When Ca3CuN2O [P4/mmm] (+1% uniaxial strain along [001]) is calculated with LDA, the calculated band gap is 0.0 eV.

When rhombohedral boron nitride (+1.5% shear strain between [1-100] and [11-20]) is calculated with GFN1-xTB (tight binding) (remark: doubtful), the average electron effective mass is 1.10 mₑ.

We ran r2SCAN on InTi₇ [Cmmm] (at 3 GPa) and found that its electronic density of states near the Fermi level (within about 0.2 eV) is 1.198 states/eV per atom.

We ran HSE06 on Zn₂Ca₃SrN₂As₂ [Pm] and found that its ρ is 4.161 g/cc, its avg. NN distance r_NN is 2.230 angstrom, its lattice parameter a is 6.782 angstrom, its b lattice parameter is 3.898 angstrom, its length of lattice vector c is 8.177 angstrom and its conventional-cell β is 107.6 °.

We ran PBEsol on Cu₃PtCo₃ [R3m] and found that its magnetization M is 0.7 μB per atom.

When Sc₆O₆SeS₂ [P3̄1m] is calculated with r²SCAN-L, the calculated lowest direct bandgap is 1.997 eV.

When Cu₆NiCo [P4/mmm] is calculated with PBEsol+SOC, the electronic density of states near the Fermi level (within about 0.2 eV) is 0.896 states/eV per atom, the largest local magnetic moment (spin contribution) is 1.424 Bohr magnetons and the largest orbital moment magnitude on any atom is 0.140 Bohr magnetons.

We ran LDA on SrCdCu4O6 [Pmm2] and found that its electronic density of states near the Fermi level (within about 0.4 eV) is 0.302 states/eV per atom.

We ran rev-vdW-DF2 on Mo₃TiSe₅Te₃ [Cm] (+1.5% biaxial strain in the (100) plane) and found that its average volume per atom is 23 Å3/atom.

When ZrCuAl [P-62m] is calculated with r2SCAN, the elastic stiffness coefficient c33 is 192.4 GPa, the elastic stiffness coefficient c44 is 109.5 GPa, the isotropic Poisson ratio (VRH) is 0.255, the speed of sound (longitudinal, polycrystalline) is 6.222 km s⁻¹, the speed of sound (shear waves, polycrystal) is 3.568 km s⁻¹ and the elastic-constant Debye temperature T_D is 463.5 K.

When Ni₂RuInC [P4/mmm] is calculated with PBEsol, the calculated band gap is 0.0 eV.

When Ga₂B₂N₃P [R3m] is calculated with r²SCAN+rVV10, the average volume per atom is 10 Å3/atom.

When AlAgMgSe₃ [Cm] (Cm order with 57% unlike pairs) is calculated with HSE06, the heat of formation is -0.9 eV per atom.

We ran PBEsol on Zn₁₂TiHfY₂ [P6̄m2] and found that its heat of formation is -0.2 eV per atom.

We ran BEEF-vdW on SbAs3Se2Te4 [Pm] and found that its heat of formation is -0.1 eV per atom.

We ran HSE06 on In₄CdSe₇ [C2/c] (on the lattice of CdGa4Se7) and found that its calculated lowest direct bandgap is 1.433 eV.